Relaxed structures from a DFT study of randomly placed Sn atoms on Ir sites in Ir (Fm-3m); 2.9 per 100 lattice sites

They can include metastable forms, forms that only their symmetry keeps from distorting, and reference structures, such as a clean host or a free molecule. Many lattices were held, and may come from another functional. Learned potentials proposed many of the starting structures, and made any amorphous part.

A periodic cell (202 Ir and 6 Sn atoms), relaxed in PBEsol with the lattice free:
208
Lattice="3.85 -9.6205 9.6198 3.8472 -7.6993 -11.5453 13.4585 5.768 0.0022" pbc="T T T"
Ir 5.739 -7.668 -9.6
Ir 11.558 -5.764 -9.616
Ir 7.681 -5.726 -9.553
Ir 9.624 -3.836 -9.608
Ir 13.429 -3.813 -9.615
Ir 17.335 -3.83 -9.605
Ir 15.385 -1.933 -9.617
Ir 3.836 -7.693 -7.682
Ir 7.7 -7.669 -7.663
Ir 11.551 -7.702 -7.676
Ir 5.786 -5.767 -7.705
Ir 9.627 -5.769 -7.689
Ir 13.431 -5.777 -7.66
Ir 17.338 -5.795 -7.655
Ir 7.701 -3.826 -7.68
Ir 11.539 -3.844 -7.693
Ir 15.389 -3.839 -7.679
Ir 13.462 -1.925 -7.693
Ir 15.376 -0.003 -7.691
Ir 5.734 -9.628 -7.646
Ir 9.654 -9.631 -7.644
Ir 9.617 -11.549 -5.767
Ir 7.698 -9.62 -5.773
Ir 11.558 -9.623 -5.753
Ir 5.772 -7.706 -5.77
Ir 9.615 -7.698 -5.761
Ir 13.46 -7.701 -5.766
Ir 17.31 -7.705 -5.766
Ir 3.885 -5.788 -5.822
Ir 7.693 -5.766 -5.757
Ir 11.526 -5.777 -5.753
Ir 15.382 -5.78 -5.769
Ir 9.623 -3.853 -5.774
Ir 13.459 -3.856 -5.773
Ir 5.771 -3.85 -5.781
Ir 7.714 -1.94 -5.81
Ir 11.537 -1.929 -5.775
Ir 15.382 -1.944 -5.783
Ir 13.423 0 -5.802
Ir 5.783 -11.556 -5.75
Ir 17.293 -3.859 -5.748
Ir 7.686 -11.539 -3.853
Ir 5.769 -5.777 -3.856
Ir 3.877 -3.871 -3.904
Ir 7.697 -3.863 -3.855
Ir 5.825 -1.927 -3.904
Ir 9.613 -1.935 -3.85
Ir 7.707 -0.034 -3.909
Sn 15.375 -0.013 -3.855
Ir 13.415 1.947 -3.855
Ir 9.619 -13.462 -3.848
Ir 11.53 -11.531 -3.844
Ir 15.389 -11.541 -3.849
Ir 5.782 -9.641 -3.844
Ir 9.624 -9.63 -3.847
Ir 13.461 -9.624 -3.846
Ir 17.311 -9.621 -3.842
Ir 3.884 -7.728 -3.837
Ir 7.695 -7.706 -3.85
Ir 11.541 -7.703 -3.839
Ir 15.384 -7.703 -3.848
Ir 19.229 -7.707 -3.841
Ir 9.63 -5.776 -3.85
Ir 13.464 -5.779 -3.847
Ir 17.304 -5.783 -3.842
Ir 11.523 -3.868 -3.843
Ir 15.385 -3.851 -3.849
Ir 13.429 -1.968 -3.85
Ir 11.54 -0.014 -3.849
Sn 3.846 -2 -1.988
Ir 5.78 -0.023 -1.959
Ir 7.703 -17.307 -1.924
Ir 9.566 -15.332 -1.925
Ir 11.544 -13.465 -1.923
Ir 7.683 -13.439 -1.925
Ir 15.402 -13.406 -1.892
Ir 5.772 -11.55 -1.922
Ir 9.616 -11.545 -1.923
Ir 13.462 -11.541 -1.922
Ir 17.315 -11.54 -1.922
Ir 7.698 -9.624 -1.923
Ir 11.54 -9.618 -1.917
Ir 15.388 -9.618 -1.926
Ir 19.233 -9.622 -1.919
Ir 5.78 -7.708 -1.924
Ir 9.612 -7.699 -1.925
Ir 13.461 -7.699 -1.922
Ir 17.307 -7.701 -1.92
Ir 3.878 -5.792 -1.912
Ir 7.707 -5.801 -1.928
Ir 11.538 -5.785 -1.922
Ir 15.383 -5.778 -1.923
Ir 1.884 -3.868 -1.903
Ir 5.815 -3.894 -1.925
Ir 9.61 -3.857 -1.924
Ir 13.459 -3.863 -1.923
Ir 17.309 -3.859 -1.92
Ir 11.544 -1.962 -1.933
Ir 15.374 -1.968 -1.89
Ir 7.699 -1.923 -1.939
Ir 9.643 -0.041 -1.931
Ir 13.408 -0.028 -1.893
Ir 11.524 1.923 -1.923
Ir 13.45 3.843 -1.934
Ir 7.684 -15.375 0.004
Ir 9.616 -13.456 0.003
Ir 7.696 -11.539 0
Ir 11.543 -11.543 -0.001
Ir 15.379 -11.51 0.016
Ir 5.77 -9.625 -0.002
Ir 9.622 -9.626 -0.002
Ir 13.467 -9.622 0.003
Ir 17.319 -9.619 0.001
Ir 3.851 -7.704 -0.001
Ir 7.701 -7.712 -0.004
Ir 11.54 -7.701 -0.003
Ir 15.383 -7.697 -0.005
Ir 19.231 -7.7 0.007
Ir 5.787 -5.79 0.013
Ir 9.621 -5.775 -0.003
Ir 13.461 -5.78 0.001
Ir 17.309 -5.781 -0.005
Ir 3.845 -3.931 0.004
Ir 7.708 -3.869 0
Ir 11.53 -3.859 0.001
Ir 15.381 -3.875 0.012
Ir 13.455 -1.951 0.003
Ir 1.884 -1.909 0.008
Ir 5.822 -1.939 0.005
Ir 9.604 -1.939 0
Ir 7.682 -0.027 0.031
Ir 11.518 -0.042 -0.01
Ir 15.371 -0.025 -0.004
Sn 3.853 0.148 0
Ir 9.612 1.928 0.002
Ir 13.461 1.905 -0.02
Ir 5.801 1.994 0.038
Ir 11.549 3.888 -0.032
Ir 7.697 -13.467 1.919
Ir 5.77 -11.526 1.906
Ir 9.615 -11.543 1.922
Ir 13.466 -11.541 1.929
Ir 7.698 -9.623 1.917
Ir 11.54 -9.615 1.919
Ir 15.371 -9.62 1.907
Ir 5.774 -7.705 1.926
Ir 9.619 -7.694 1.92
Ir 13.46 -7.695 1.922
Ir 17.3 -7.699 1.92
Ir 3.842 -5.792 1.936
Ir 7.705 -5.801 1.919
Ir 11.541 -5.778 1.921
Ir 15.387 -5.773 1.92
Ir 1.875 -3.893 1.924
Ir 5.813 -3.892 1.929
Ir 9.618 -3.855 1.923
Ir 13.458 -3.857 1.925
Ir 17.302 -3.847 1.92
Ir 15.39 -1.954 1.925
Ir 11.538 -1.931 1.931
Ir 13.475 -0.059 1.928
Ir 9.585 -0.04 1.928
Sn 11.533 1.919 1.94
Sn 3.849 -2 1.991
Ir 7.683 -1.958 1.951
Ir 5.821 0.017 1.955
Ir 5.772 -13.437 3.804
Ir 7.699 -11.541 3.843
Ir 5.767 -9.624 3.839
Ir 9.622 -9.617 3.835
Ir 13.472 -9.618 3.843
Ir 3.849 -7.695 3.843
Ir 7.684 -7.689 3.822
Ir 11.544 -7.695 3.847
Ir 15.389 -7.699 3.826
Ir 9.621 -5.769 3.839
Ir 13.462 -5.773 3.844
Ir 17.293 -5.777 3.825
Ir 11.538 -3.837 3.837
Ir 5.767 -5.777 3.851
Ir 3.843 -3.903 3.901
Ir 7.699 -3.861 3.858
Ir 15.383 -3.853 3.851
Ir 9.607 -1.932 3.853
Ir 13.46 -1.932 3.853
Ir 11.534 -0.039 3.889
Ir 15.383 -0.018 3.862
Ir 5.733 -11.559 5.723
Ir 7.69 -9.591 5.73
Ir 9.588 -7.687 5.728
Ir 13.497 -7.698 5.739
Ir 11.542 -5.741 5.739
Ir 17.298 -3.846 5.75
Ir 5.772 -7.697 5.767
Ir 3.853 -5.794 5.793
Ir 7.691 -5.752 5.751
Ir 15.38 -5.752 5.779
Ir 13.467 -3.852 5.768
Ir 9.62 -3.848 5.772
Ir 11.54 -1.943 5.789
Ir 15.379 -1.927 5.774
Ir 7.703 -7.654 7.645
Ir 5.723 -9.597 7.667
Ir 3.835 -7.677 7.694
Sn 11.542 -7.695 7.684
Ir 9.586 -5.731 7.692
Ir 13.488 -5.733 7.695
Ir 15.403 -3.815 7.687

A periodic cell (202 Ir and 6 Sn atoms), relaxed in PBEsol with the lattice free:
208
Lattice="3.8418 -7.6938 -11.5436 -11.5419 3.8478 -7.7019 7.6923 11.5436 -3.847" pbc="T T T"
Ir -3.849 1.928 -21.165
Ir -1.944 3.864 -21.166
Ir -0.01 5.779 -21.16
Ir -5.793 -1.907 -19.243
Ir -3.853 0.003 -19.239
Ir -1.944 1.932 -19.231
Ir -3.856 3.848 -19.245
Ir -0.014 3.848 -19.242
Ir -1.934 5.771 -19.25
Ir 1.898 5.782 -19.217
Ir -0.015 7.7 -19.245
Ir -5.785 -3.844 -17.321
Ir -7.706 -1.926 -17.322
Ir -3.86 -1.92 -17.311
Ir -5.779 0.004 -17.32
Ir -1.941 -0.004 -17.294
Ir 1.917 0.006 -17.31
Ir -3.849 1.922 -17.325
Ir -0.015 1.927 -17.319
Ir 3.85 1.926 -17.308
Ir 1.916 3.846 -17.315
Ir -1.933 3.853 -17.319
Ir 5.762 3.851 -17.311
Ir -3.861 5.765 -17.328
Ir -0.013 5.769 -17.331
Ir 3.847 5.776 -17.318
Ir -1.951 7.694 -17.341
Ir 1.912 7.693 -17.322
Ir -0.022 9.618 -17.336
Ir 1.888 9.615 -15.466
Ir -3.853 -3.854 -15.4
Ir -0.01 -3.839 -15.374
Ir -5.781 -1.924 -15.402
Ir -1.929 -1.908 -15.379
Ir 1.923 -1.917 -15.386
Ir -7.717 0.001 -15.422
Ir -3.853 0.002 -15.4
Ir 0.014 0.006 -15.407
Ir 3.845 0.001 -15.388
Ir -5.778 1.92 -15.407
Ir -1.93 1.931 -15.396
Ir 1.921 1.929 -15.393
Ir 5.766 1.928 -15.388
Ir -0.006 3.84 -15.399
Ir 3.845 3.846 -15.393
Ir 7.695 3.844 -15.388
Ir -3.865 3.859 -15.422
Ir 1.917 5.734 -15.434
Ir -1.931 5.761 -15.415
Ir 5.773 5.769 -15.397
Ir -3.858 7.694 -15.409
Ir -0.057 7.679 -15.439
Ir 3.864 7.706 -15.422
Ir -1.936 9.623 -15.399
Ir -0.017 -5.771 -13.451
Ir -1.917 -3.849 -13.485
Ir 1.923 -3.839 -13.46
Ir -3.854 -1.951 -13.504
Ir 0.004 -1.922 -13.469
Ir 3.845 -1.905 -13.453
Ir -5.817 0.019 -13.532
Ir -1.893 -0.003 -13.505
Ir 1.917 0.005 -13.468
Ir 5.77 0.005 -13.465
Ir -7.692 1.919 -13.485
Ir 0.001 1.93 -13.47
Ir 3.845 1.926 -13.47
Ir 7.685 1.926 -13.462
Ir -3.854 1.958 -13.509
Ir -1.942 3.831 -13.497
Ir 5.781 3.835 -13.47
Ir -5.782 3.85 -13.483
Ir 1.924 3.853 -13.475
Ir 9.61 3.85 -13.467
Ir -0.032 5.739 -13.481
Ir 3.877 5.743 -13.474
Ir -3.859 5.765 -13.482
Ir 7.685 5.77 -13.47
Ir -5.788 7.687 -13.484
Ir -1.931 7.657 -13.504
Sn 1.918 7.692 -13.468
Ir 5.757 7.688 -13.47
Ir -3.897 9.62 -13.522
Ir -0.006 9.646 -13.529
Ir -1.944 11.603 -13.532
Ir -7.7 0.002 -11.566
Sn -3.844 0.004 -11.56
Ir 3.847 -0.004 -11.552
Ir -9.629 1.945 -11.58
Ir -1.88 1.959 -11.561
Ir -3.856 3.841 -11.555
Ir 3.849 3.848 -11.551
Ir -7.708 3.867 -11.556
Ir -1.936 5.735 -11.586
Ir -5.792 5.771 -11.569
Ir 9.602 5.775 -11.552
Ir -3.891 7.68 -11.569
Sn -1.942 9.681 -11.618
Ir -3.891 11.594 -11.555
Ir 3.839 -7.691 -11.543
Ir 1.912 -5.766 -11.545
Ir 0.008 -3.856 -11.54
Ir 3.847 -3.848 -11.544
Ir -1.892 -1.955 -11.547
Ir 1.919 -1.922 -11.546
Ir 5.768 -1.921 -11.54
Ir -0.003 0.006 -11.548
Ir -5.803 1.948 -11.546
Ir 1.925 1.924 -11.546
Ir 5.761 1.927 -11.544
Ir 7.691 3.849 -11.54
Ir 0.018 3.857 -11.547
Ir 1.932 5.72 -11.514
Ir 5.773 5.764 -11.547
Ir -0.006 7.678 -11.515
Ir 3.876 7.68 -11.501
Ir 7.681 7.699 -11.549
Ir -5.764 9.621 -11.542
Ir 1.905 9.662 -11.52
Ir -0.005 11.558 -11.535
Ir -1.926 13.463 -11.542
Ir -7.733 1.938 -9.666
Ir -5.791 3.866 -9.653
Ir 1.928 -3.849 -9.62
Ir -3.811 -1.927 -9.591
Ir 0.002 -1.942 -9.638
Ir 3.841 -1.918 -9.626
Ir -5.805 -0.043 -9.637
Ir -1.879 0.005 -9.592
Ir 1.924 -0.002 -9.627
Ir 5.761 0.002 -9.625
Ir -0.001 1.924 -9.614
Ir 3.858 1.921 -9.641
Ir -3.82 1.963 -9.638
Ir 1.949 3.819 -9.608
Ir 5.767 3.845 -9.626
Ir -9.626 3.852 -9.62
Ir -1.921 3.865 -9.625
Ir -3.888 5.731 -9.62
Ir 0.042 5.74 -9.619
Ir -7.687 5.78 -9.607
Ir 3.853 5.771 -9.615
Ir 7.688 5.772 -9.624
Ir -5.767 7.692 -9.622
Ir 1.926 7.701 -9.625
Ir 5.781 7.701 -9.609
Ir -3.89 9.631 -9.606
Ir 0.038 9.634 -9.581
Ir 3.83 9.606 -9.612
Ir 1.934 11.532 -9.57
Ir -1.929 11.565 -9.589
Ir -0.037 13.482 -9.578
Sn -1.935 7.631 -9.549
Ir -1.908 -1.938 -7.695
Ir 1.922 -1.927 -7.707
Ir -3.82 -0.029 -7.708
Ir 0.013 -0.028 -7.716
Ir 3.85 -0.001 -7.704
Sn -5.765 1.931 -7.694
Ir -1.958 1.933 -7.719
Ir 1.963 1.925 -7.731
Ir 5.762 1.923 -7.703
Ir 3.855 3.85 -7.692
Ir -7.734 3.876 -7.694
Ir -3.816 3.891 -7.68
Ir 0.006 3.87 -7.721
Ir -5.785 5.765 -7.699
Ir 1.931 5.767 -7.694
Ir 5.754 5.771 -7.714
Ir -3.895 7.693 -7.653
Ir 3.847 7.692 -7.695
Ir 7.675 7.7 -7.71
Ir 1.934 9.605 -7.664
Ir 5.767 9.622 -7.691
Ir -1.923 9.661 -7.659
Ir -0.001 11.547 -7.687
Ir 3.853 11.542 -7.68
Ir -1.904 5.744 -7.642
Ir 0.037 7.683 -7.646
Ir 1.92 -3.846 -5.779
Ir 0.006 -1.917 -5.771
Ir -1.954 -0.037 -5.77
Ir 1.946 -0.031 -5.783
Sn 0.008 1.924 -5.766
Ir 3.833 1.926 -5.779
Ir 1.957 3.884 -5.768
Ir -3.858 5.784 -5.768
Ir 0.013 5.765 -5.758
Ir 3.865 5.786 -5.767
Ir 1.943 7.696 -5.753
Ir 5.761 7.695 -5.769
Ir 3.848 9.624 -5.769
Ir 7.688 9.615 -5.761
Ir 5.769 11.543 -5.765
Ir -3.807 1.922 -5.732
Ir -5.768 3.883 -5.741
Ir -1.946 3.865 -5.739
Ir -5.764 1.92 -3.855
Ir -0.008 -0.022 -3.814
Ir -1.94 1.929 -3.8
Ir 1.96 1.926 -3.812
Ir 0.009 3.884 -3.801
Ir 3.85 3.856 -3.844
Ir 1.931 5.776 -3.84
Ir 3.846 7.697 -3.846
Ir 5.754 9.636 -3.845
Ir -0.006 1.926 -1.928
Ir 1.928 3.853 -1.914

A periodic cell (202 Ir and 6 Sn atoms), relaxed in PBEsol with the lattice free:
208
Lattice="0.0013 11.5407 -7.6955 -0.0008 -7.692 -11.5404 -15.4023 -0.0016 0.0001" pbc="T T T"
Ir -15.393 1.909 -17.306
Ir -11.574 1.904 -17.31
Ir -7.678 1.945 -17.314
Ir -3.866 1.877 -17.313
Ir -13.486 3.837 -17.317
Ir -9.663 3.811 -17.316
Ir -5.737 3.814 -17.318
Sn -1.925 3.849 -17.316
Ir -13.511 -1.93 -15.356
Ir -9.599 -1.922 -15.359
Ir -11.553 0.024 -15.352
Ir -7.697 -0.003 -15.383
Ir -3.849 -0.008 -15.387
Ir -0.004 -0.006 -15.389
Ir -13.479 1.925 -15.384
Ir -9.624 1.913 -15.403
Ir -5.774 1.921 -15.386
Ir -1.927 1.887 -15.352
Ir -11.557 3.848 -15.39
Ir -7.697 3.814 -15.358
Ir -3.873 3.846 -15.355
Ir -15.375 3.852 -15.355
Ir -13.5 5.76 -15.399
Ir -5.718 5.771 -15.368
Ir -1.908 5.79 -15.354
Ir -9.671 5.763 -15.348
Ir -13.487 -3.85 -13.469
Ir -9.629 -3.85 -13.473
Ir -5.77 -3.849 -13.475
Ir -1.923 -3.832 -13.489
Ir -11.549 -1.923 -13.464
Ir -7.683 -1.902 -13.46
Ir -3.859 -1.922 -13.457
Ir -13.483 0.001 -13.473
Ir -9.63 0.004 -13.466
Ir -5.764 0.005 -13.472
Ir -1.926 -0.012 -13.456
Ir -11.558 1.932 -13.456
Ir -7.701 1.906 -13.459
Ir -3.845 1.919 -13.469
Ir -0.001 1.917 -13.468
Ir -9.629 3.809 -13.486
Ir -1.919 3.84 -13.466
Ir -15.399 5.772 -13.457
Ir -11.606 5.771 -13.476
Ir -7.668 5.766 -13.5
Ir -0.009 -1.923 -13.445
Ir -13.477 3.836 -13.448
Ir -5.778 3.837 -13.446
Ir -3.83 5.769 -13.443
Ir -5.764 7.658 -13.429
Ir -9.662 -5.778 -11.582
Ir -5.741 -5.772 -11.588
Ir -1.924 -5.73 -11.576
Ir -11.562 -3.848 -11.553
Ir -7.703 -3.813 -11.58
Ir -3.84 -3.846 -11.55
Ir -13.495 -1.922 -11.565
Ir -9.646 -1.92 -11.557
Ir -5.763 -1.917 -11.561
Ir -1.904 -1.915 -11.565
Ir -5.754 1.92 -11.551
Ir -13.477 -5.767 -11.541
Ir -15.4 -3.855 -11.542
Ir -15.399 0.01 -11.538
Ir -11.559 0.012 -11.546
Ir -7.7 0.016 -11.549
Ir -3.847 0.012 -11.543
Ir -13.499 1.907 -11.539
Ir -9.625 1.941 -11.55
Ir -1.924 1.925 -11.539
Ir -11.596 3.812 -11.545
Ir -7.664 3.813 -11.547
Ir -3.842 3.844 -11.544
Ir -0.002 3.843 -11.542
Ir -13.47 5.773 -11.54
Sn -9.627 5.764 -11.534
Ir -5.781 5.757 -11.523
Ir -1.924 5.773 -11.538
Ir -15.397 7.69 -11.537
Ir -11.598 7.723 -11.529
Ir -7.66 7.723 -11.527
Ir -3.844 7.69 -11.535
Ir -9.665 -3.844 -9.659
Ir -5.748 -3.826 -9.658
Ir -11.605 -1.912 -9.654
Ir -7.694 -1.931 -9.696
Ir -3.799 -1.911 -9.655
Ir -9.624 0.031 -9.652
Ir -11.556 -5.773 -9.618
Sn -7.704 -5.777 -9.619
Ir -15.368 -5.74 -9.619
Ir -3.884 -5.745 -9.619
Ir -13.468 -3.832 -9.625
Ir -1.92 -3.849 -9.622
Ir -0.002 -1.927 -9.618
Ir -13.485 -0.006 -9.62
Ir -5.77 0.032 -9.645
Ir -1.924 -0.003 -9.619
Ir -11.559 1.909 -9.634
Ir -7.697 1.928 -9.616
Ir -3.842 1.926 -9.62
Ir -0.003 1.922 -9.62
Ir -9.625 3.812 -9.589
Ir -5.765 3.845 -9.619
Ir -13.486 3.851 -9.617
Ir -1.926 3.851 -9.619
Ir -11.584 5.766 -9.573
Ir -7.653 5.761 -9.592
Ir -3.847 5.765 -9.613
Ir -0.014 5.768 -9.635
Ir -13.488 7.694 -9.61
Ir -9.626 7.721 -9.587
Ir -5.762 7.693 -9.615
Ir -1.925 7.676 -9.625
Ir -11.549 9.63 -9.636
Ir -7.699 9.604 -9.632
Ir -3.851 9.618 -9.623
Ir -0.002 9.618 -9.623
Ir -11.592 -3.873 -7.695
Ir -7.698 -3.886 -7.656
Ir -3.811 -3.865 -7.693
Ir -0.001 -3.84 -7.694
Ir -13.478 -1.919 -7.69
Sn -9.616 -1.914 -7.7
Sn -5.785 -1.919 -7.686
Ir -1.924 -1.922 -7.687
Ir -11.59 0.029 -7.696
Ir -3.817 0.028 -7.692
Ir -0.002 0.001 -7.697
Ir -7.693 0.074 -7.694
Ir -13.496 1.933 -7.7
Ir -9.643 1.914 -7.679
Ir -5.754 1.934 -7.696
Ir -1.914 1.938 -7.701
Ir -11.553 3.802 -7.722
Ir -7.694 3.836 -7.688
Ir -3.85 3.838 -7.692
Ir -0.008 3.835 -7.696
Ir -13.527 5.762 -7.711
Ir -9.595 5.769 -7.731
Ir -5.76 5.768 -7.679
Ir -1.925 5.769 -7.69
Ir -11.551 7.728 -7.728
Ir -7.697 7.695 -7.699
Ir -3.847 7.69 -7.699
Ir -0.004 7.697 -7.695
Ir -13.48 9.611 -7.699
Ir -9.627 9.626 -7.683
Ir -5.773 9.608 -7.7
Ir -1.925 9.579 -7.736
Ir -13.49 -3.843 -5.768
Ir -9.634 -3.845 -5.765
Ir -1.918 -3.832 -5.751
Ir -0.001 -1.919 -5.772
Ir -13.484 0.009 -5.774
Ir -1.918 0.012 -5.772
Ir -11.562 1.928 -5.763
Ir -7.684 1.918 -5.759
Ir -3.843 1.931 -5.764
Ir -0.018 1.913 -5.762
Ir -13.512 3.814 -5.77
Ir -9.593 3.817 -5.769
Ir -5.773 3.846 -5.765
Ir -1.923 3.85 -5.77
Ir -15.395 5.775 -5.782
Sn -11.545 5.768 -5.776
Ir -7.702 5.77 -5.774
Ir -3.853 5.772 -5.779
Ir -13.487 7.708 -5.767
Ir -9.59 7.73 -5.768
Ir -5.792 7.682 -5.771
Ir -1.928 7.701 -5.77
Ir -11.591 -1.923 -5.743
Ir -7.7 -1.91 -5.679
Ir -3.813 -1.92 -5.739
Ir -9.628 0.038 -5.738
Ir -5.775 0.04 -5.736
Ir -3.847 3.859 -3.855
Ir -0.003 3.85 -3.854
Ir -5.773 5.771 -3.852
Ir -1.923 5.767 -3.852
Ir -13.512 -1.91 -3.839
Ir -9.647 -1.926 -3.838
Ir -5.739 -1.91 -3.836
Ir -1.91 -1.925 -3.835
Ir -11.563 -0.006 -3.841
Ir -7.697 -0.003 -3.833
Ir -3.844 -0.001 -3.845
Ir 0 0 -3.845
Ir -13.476 1.922 -3.846
Ir -9.625 1.935 -3.832
Ir -5.773 1.941 -3.832
Ir -1.929 1.921 -3.843
Ir -11.558 3.818 -3.818
Ir -7.699 3.853 -3.841
Ir -13.473 0 -1.932
Ir -9.626 0.001 -1.92
Ir -5.786 0.007 -1.934
Ir -1.921 0.001 -1.916
Ir -11.573 1.908 -1.926
Ir -7.705 1.926 -1.92
Ir -3.83 1.927 -1.946
Ir 0.001 1.926 -1.931
Ir -15.372 0.002 -0.033
Ir -11.564 -0.002 -0.004
Ir -7.697 -0.026 -0.036
Ir -3.871 -0.004 -0.039
